Simulation summary

Task: estimate the PBEsol result for the band of the antisymmetric C-H stretch of CH3 bonded to C (mixed with the C-H stretch of CH2 bonded to C and N; 13 modes per cell) at the reacting site after the step O-H* + Hf(NEt2)4 → O-Hf(NEt2)3* + HNEt2 on hydroxylated α-cristobalite SiO2(101) (single silanols, 4.9 OH/nm²) (computational cell 1.6 nm² in area) (remark: such values missed their lab check in r2SCAN+rVV10; the product may have lower forms).
Answer: intensity-weighted band center in the harmonic approximation 3027 cm⁻¹